DFT results

hydroxylated monoclinic ZrO2(-111), with 4.5 bridging OH per nm², surface Zr atom (bonded to 6 O, and to O of the adsorbate; 1.6 Å below the adsorbate-free surface's top heavy atom) beside the adsorbed product of the step O-Hf(C5H5)(NMe2)2* + H2O → O-Hf(C5H5)(NMe2)(OH)* + HNMe2 (earlier: HfCp(NMe2)3 binds at O-H and loses NMe2 as HNMe2), coverage 0.75 per nm²
functional: r²SCAN on r²SCAN+rVV10 geometries
remark: the product may have lower forms
Bader charge on Zr in the ground state: 2.66 e
QTAIM charge of Zr in the presence of the core hole, including the hole's charge: 2.71 e

TiCl4 adsorbed on bare Si0.5Ge0.5(100), with buckled dimers (p(2×2)), coverage 0.82 per nm², reacted: split into TiCl3 (on Ge and Si) and Cl (on Si), 1 Ti-Cl bond opened
functional: HSE06-D3//r²SCAN+rVV10
remark: the same calculation in r2SCAN+rVV10 missed its lab check; one random arrangement of the alloy; other products may be lower
ΔE_ads, reactive, from the gas phase (exothermic < 0): -2.32 eV

the gas-phase dissociation MoClBr⁻ → MoBr + Cl⁻
functional: ωB97M-V//ωB97X-D3(BJ)
remark: not checked against measurements
ΔE of dissociation at 0 K: 2.79 eV

perovskite phase of KTaO₃, (001) film at -1% biaxial strain, space group P4mm, pseudocubic axes a ≤ b, single domain at 0 K and fixed strain
functional: DFT-LDA
remark: the same calculation in r2SCAN+rVV10 missed its lab check; functionals disagree on how polar it is; seems to include a switch that may be irreversible; the cell is polar, so this may be a frozen ferroelectric's response; r2SCAN+rVV10 missed a lab check of how strain shifts anatase's soft mode; the soft mode is very sensitive to the pseudopotentials
polarisation response to a 1 MV/cm field normal to the film, in the more polarisable sense: 23.89 μC/cm²
stored energy density at an out-of-plane field of 1 MV/cm in the softer direction: 3.67 J/cm³

InGaZnO₄ in the amorphous phase, O atom (bonded to 1 In, 1 Ga and 1 Zn; 3.04 Å from the defect) at interstitial H (charge -1; as H on metal; nearest metals Zn at 1.7 Å, In at 1.9 Å, Zn at 2.6 Å, Zn at 3.4 Å and Ga at 3.4 Å)
functional: LAK on r²SCAN geometries
remark: such values missed their lab check; a learned potential made the glass; usually not the lowest form at this charge
¹⁷O quadrupole coupling C_Q (eQV_zz/h): 3.40 MHz

diamond cubic Si in Fd-3m, F on Si's site, neutral, 1 unpaired electron, F relaxed off the site, like an interstitial beside a vacancy
functional: PBEsol (partly with r²SCAN force constants) + T-matrix and Boltzmann transport
remark: the same calculation in r2SCAN missed its lab check; leaves out scattering by the defect's spin or reorientation; rough, as its spin state depends on the k-points; rough, as an atom is too loosely held to be harmonic
lattice thermal conductivity κL (300 K, 1e17 defects/cm³): 129 W/m-K
lattice thermal conductivity at 300 K for a defect concentration of 1 × 10¹⁸ cm⁻³: 117 W/m-K
lattice thermal conductivity κl (300 K, 1e19 defects/cm³): 82.9 W/m-K
lattice heat conductivity for 1 × 10²⁰ defects per cubic centimetre at 300 K: 36.5 W/m-K

6-atom Cu cluster on the hydroxylated α-Al₂O₃(0001) surface (bridging OH density 15.3 nm⁻²), lowest form found, unreacted with the surface
functional: r²SCAN+rVV10
remark: this method missed its lab check
Eb = [n E_adatom/slab − E_cluster/slab − (n − 1) E_slab]/n: 1.44 eV
energy to remove one atom from the cluster as an isolated adatom: 2.43 eV
E/atom above the bulk metal: 1.59 eV
Eb = (E_slab + n E_atom − E_cluster/slab)/n: 2.54 eV
fragmentation energy into adsorbed clusters of 4 and 2 atoms: 2.35 eV
fragmentation energy into adsorbed clusters of 3 and 3 atoms: 3.25 eV

amorphous SiCN:H with a hydrogen content of 39 at.% (simulation cell Si₃₆N₂₂C₂₈H₅₄), reaction Si-N + H2O → Si-OH + H-N of one molecule with one Si-N bond, at one 1.77 Å bond picked as typical, with the attacked Si bonded to 1 N and 3 C, and the leaving N to 3 Si at angles of 113° and 119° to the bond
functional: r²SCAN+rVV10
remark: barely checked against measurements; the glass is a bond-switching model; probably about 0.2 eV too low, to judge by coupled cluster on molecules
energy of the activated complex relative to the free gas and the bare glass: 1.65 eV
activation energy relative to the molecule's lowest-energy state next to the bond: 2.11 eV

BF₃ on hydroxylated anatase TiO₂(001) with 4.7 terminal OH per nm², coverage 0.78 per nm², intact
functional: RPBE-D3//r²SCAN+rVV10
remark: not checked against measurements; the real surface's reconstruction is left out
adsorption energy, defined as E(adsorbate/surface) − E(surface) − E(free adsorbate): -0.69 eV

gas-phase negative ion formation via e⁻ + WOI₂ → WOI + I⁻
functional: ωB97M-V//ωB97X-D3(BJ)
remark: not checked against measurements
thermodynamic energy threshold E_thr at 0 K: 0.35 eV

amorphous oxide with a metal composition of In:Ga:Zn = 5:1:3, In atom (neighbours O at 2.11, 2.14, 2.15, 2.21 and 2.48 Å; nearest metal Zn at 3.04 Å; 2.09 Å from the defect) at an O vacancy (charge +1; the missing O was bonded to 3 In and 1 Zn; nearest metals Zn at 1.8 Å, In at 2.1 Å, In at 2.2 Å, In at 2.8 Å and Zn at 3.0 Å)
functional: LAK on r²SCAN geometries
remark: not checked against measurements; a learned potential made the glass; it may ionize in a larger cell; the isotropic part lacks core polarization; this form is never the stable one in HSE06
A_iso(¹¹⁵In): 1436 MHz
¹¹⁵In A-tensor principal value (smallest by absolute value): 1395 MHz
¹¹⁵In HFCC (intermediate-magnitude principal component): 1397 MHz
A_max(¹¹⁵In) (hyperfine principal value of largest magnitude): 1516 MHz

polar o-HfO₂ co-doped on the cation sublattice with Al (3.12%) and Ta (3.12%), stress-free, one quasi-random Hf30AlTaO64 cell, uniform polarization reversal with the polar and spacer layers swapping roles
functional: DFT (PBEsol)
remark: not checked against measurements
polarization switching barrier: 65.5 meV per formula unit
energy offset of the reversed-polarization state from the starting state, without dopant migration: -1.7 meV per formula unit
c-axis spontaneous polarization, half the polarization change on switching: 52.2 μC/cm²

Ru(0001) with a quarter monolayer of atomic oxygen adsorbed at hcp hollows in a (2×2) arrangement, Ti atom (in ITi; bonded to I, and to 2 O and 2 Ru of the surface) of reacted TiI4 (split into ITi (on O and Ru) and 3 × I (on Ru)), coverage 0.99 per nm²
functional: RPBE ΔSCF on r²SCAN+rVV10 geometries
remark: its lab check passed, but had no case like this; its calibration, in a metal, may not carry over; other products may be lower; less sure for a transition metal in a compound
Ti 2p3/2 BE (vs. EF, one-point calibration to experiment): 454.74 eV

beryllia in P6₃mc, #186, (0001) I1 intrinsic stacking fault, under 3% compressive strain along the plane's normal, counting the work against that constant stress
functional: PBEsol on r²SCAN geometries
remark: not checked against measurements
fault energy per unit area: 45.4 mJ/m²

diamond (carbon), interstitial O atom, charge 0, C2 symmetry
functional: PBEsol at r²SCAN's lattice
interatomic distance d_O–C from the defect O, averaged over 2 adjacent C atoms: 1.272 Å

B_Si at the Σ3 (112)[1-10] STGB in fluorite-structured CoSi₂, one solute atom per 1.04 nm²
functional: DFT (PBEsol)
remark: not checked against measurements
energy of the solute at its most stable segregation site minus that on a substitutional site in bulk CoSi₂: -0.92 eV

gas-phase reaction SiH2Me2 + H2O → SiHMe2(OH) + H2
functional: PBE0-D3(BJ)
remark: not checked against measurements; the barrier from the reactants' complex may be much higher
one-step activation enthalpy at 298 K relative to the separated reactants: 138.4 kJ mol⁻¹
activation entropy ΔS‡ at 298 K and 1 bar, elementary step, referenced to the isolated reactants: -139 J/(mol K)

In₂O₃ in the amorphous phase, O atom (neighbours In at 2.04 Å (which has 5 O), In at 2.06 Å (6 O), In at 2.09 Å (5 O)), defect-free, quenched sample 2, 1 eV broadening, energy scale calibrated to ZnO's measured peak
functional: LAK with a full core hole on r²SCAN geometries
remark: such values missed their lab check; a learned potential made the glass
photon energy at which the O K-edge absorption cross section first reaches 0.25 Mb: 531.31 eV
O K-edge XAS intensity-weighted average energy (IWAE, 528–548 eV): 538.24 eV
oxygen K-edge absorption peak energy (1st of 2 peaks): 533.8 eV
O K-edge absorption peak energy (2nd of 2 peaks): 537.7 eV

•C≡Si3 center with F added close to the interface of Al₂O₃ with (0001)-oriented 4H-SiC, 1.0 Å into the 4H-SiC from interface 2, the C face, (000-1), of 4H-SiC against Al2O3
functional: hybrid DFT (HSE06)
remark: one site in one model; the site was built around H, so may be tight; a lower structure may be missing; not checked against measurements
binding energy (positive if bound) relative to interstitial F 4.8 Å into the 4H-SiC (Fermi level at the VBM of 4H-SiC): 4.12 eV

8-layer stack of H-MoTe2 in AbA BcB CaC AbA BcB CaC AbA BcB stacking, sites lettered from the bottom, anions in capitals
functional: DFT-LDA
remark: not checked against measurements
unit-cell parameter frozen at the single-layer value: 3.465 Å
electrostatic potential difference (vacuum above minus vacuum below): -489.3 mV
out-of-plane 2D polarization (positive upward): -4.332 pC/m

B-substituted wurtzite AlN (16.7% cation-site substitution), (0001) film at -2% biaxial strain, one quasi-random Al40B8N48 cell
functional: DFT (PBEsol)
remark: the same calculation in r2SCAN+rVV10 missed its lab check
εxx^∞ (x ⊥ c): 4.63
optical dielectric constant along the c-axis: 4.94

amorphous HfO2 with 6.7 OH per nm², surface Hf atom (bonded to 6 O, and to N of the adsorbate; 1.4 Å below the adsorbate-free surface's top heavy atom) beside intact adsorbed ZrCp(NMe2)3, coverage 0.84 per nm²
functional: HSE06 ΔSCF on r²SCAN+rVV10 geometries
remark: its lab check passed, but had no case like this; one small patch, and a learned potential made the glass; its calibration, in a metal, may not carry over; a bond of the surface opens; less sure for a transition metal in a compound
Hf 4f7/2 core ionization energy (relative to the vacuum level of the surface with no adsorbate, calibrated using one experimental peak): 21.12 eV

Mg-doped monoclinic ZrO₂ (P21/c) with Mg on 3.12% of cation sites and charge-compensating vacancies on 1.56% of O sites, clamped to the polar phase's (001) plane at -3% biaxial strain, in its own lowest orientation, one quasi-random Zr31MgO63 cell
functional: HSE06 on r²SCAN+rVV10 geometries
remark: not checked against measurements
computed band gap (counting any defect levels): 5.25 eV

amorphous SiO₂ with free OH (rearranged, 0.7 HF adsorbed per nm²), 1.45 nm² cell
functional: r²SCAN+rVV10
remark: a rebuilt layer, which a real surface needn't reach; from a provisional projection; one patch of a glass that a learned potential made
bond-averaged F-Si ICOHP for added F atoms with Si coordination number 1: -8.98 eV
mean F-Si bond order (ICOBI) for added F bonded to 1 Si: 0.67

germanium–hydrogen bond cleavage by HF in aqueous media for germanium modeled as a GeH(GeH₃)₂–H cluster, 1 further explicit water, etchant at 1 mol/L, direct path with no adduct
functional: ωB97M-V/SMD//B3LYP-D4
remark: this method missed its lab check
ΔEel(separated reactants → reactant complex): -14.4 kJ mol⁻¹
electronic energy of the transition state relative to the separated reactants (Ge-F forms, Ge-H breaks and H transfer): 129.7 kJ/mol
ΔEel(separated reactants → product complex): -9.7 kJ mol⁻¹

Rh/Rh(111), single adatom at a B-type step with alternating Rh and Co edge atoms
functional: transition-state theory on r²SCAN+rVV10 with PBEsol's prefactor
remark: this method missed its lab check on barriers; the added element's arrangement is assumed; the prefactor is assumed, and may be tenfold off; only a scale, as the barrier is under 3 kT
single-path rate of adatom descent at the step via atomic exchange at 25 °C: 5.7e+11 s⁻¹
single-path rate of adatom descent at the step via atomic exchange at 100 °C: 7.5e+11 s⁻¹
single-path rate of adatom descent at the step via atomic exchange at 250 °C: 1e+12 s⁻¹
single-path rate of adatom descent at the step via atomic exchange at 400 °C: 1.2e+12 s⁻¹

Si substituting for Sc at the Σ5 (310)[001] symmetric tilt grain boundary in L12 Al3Sc, one solute atom per 1.06 nm²
functional: RPBE
remark: not checked against measurements
Δ(2γ_int) per solute atom in the Rice-Wang model, solute at its most stable site on either fracture surface (negative = embrittling): -0.89 eV

4H-SiC(0001), with one H on each top Si atom, after adsorbing 2.0 O per nm², 0.98 nm² cell
functional: r²SCAN+rVV10
remark: a rebuilt layer, which a real surface needn't reach; on the hexagonally stacked one of this polytype's two terraces
mean Bader charge (added O bonded to 1 H and 1 Si): -1.45 e
mean O-Si bond length (added O bonded to 1 H and 1 Si): 1.650 Å
mean O-H bond length (added O bonded to 1 H and 1 Si): 0.964 Å

perovskite phase of KNbO₃, (001) film at -2% biaxial strain, space group P4mm, pseudocubic axes a ≤ b
functional: PBEsol on r²SCAN+rVV10 geometries
remark: not checked against measurements
average potassium Born charge along a: 1.15 e
average Born dynamical charge of K along b: 1.15 e
mean Z*cc(K): 1.20 e
average niobium Born charge along a: 8.97 e
average Born dynamical charge of Nb along b: 8.97 e
mean Z*cc(Nb): 6.38 e

Chevrel-phase YMo₆Se₈, r2SCAN structure
functional: LAK + Boltzmann transport with a constant relaxation time
remark: the same calculation in r2SCAN missed its lab check on Hall coefficients for a constant mean free path; the mean Hall coefficient's sign depends on the scattering that is assumed; so anisotropic that a polycrystal's value can lie far from the mean
ordinary Hall coefficient for B ∥ a and ωcτ ≪ 1 at 295 K (RH < 0 for electrons): 13.6 ×10⁻¹⁰ m³/C
low-field ordinary Hall coefficient RH at 295 K for B ∥ c: -29.1 ×10⁻¹⁰ m³/C
orientation-averaged normal Hall coefficient at 295 K (low field, negative for n-type conduction): -0.623 ×10⁻¹⁰ m³/C

the gas-phase abstraction AlCl3 + CH3 → AlCl2 + CH3Cl
functional: ωB97M-V//ωB97X-D3(BJ)
enthalpy change of the reaction at 298 K: 134.4 kJ mol⁻¹
Gibbs free energy change for the reaction at 100 °C and 1 bar: 128.8 kJ mol⁻¹
Gibbs free energy change for the reaction at 200 °C and 1 bar: 127.8 kJ mol⁻¹
Gibbs free energy change for the reaction at 300 °C and 1 bar: 127.0 kJ mol⁻¹
Gibbs free energy change for the reaction at 400 °C and 1 bar: 126.5 kJ mol⁻¹

TlS in R-3m
functional: PBEsol + Boltzmann transport with electron-phonon scattering
remark: the same calculation in r2SCAN missed its lab check on Hall coefficients for a constant mean free path; without dispersion, so weakly bound layers or chains may lie too far apart; it has a gap, or nearly one, in some functional, so may be no metal; so anisotropic that a polycrystal's value can lie far from the mean
ordinary Hall coefficient for B ∥ a and ωcτ ≪ 1 at 295 K (RH < 0 for electrons): -36.0 ×10⁻¹⁰ m³/C
low-field ordinary Hall coefficient RH at 295 K for B ∥ c: -22.9 ×10⁻¹⁰ m³/C
orientation-averaged normal Hall coefficient at 295 K (low field, negative for n-type conduction): -31.6 ×10⁻¹⁰ m³/C
phonon-limited μH at 295 K (from directional averages): 43 cm2/V·s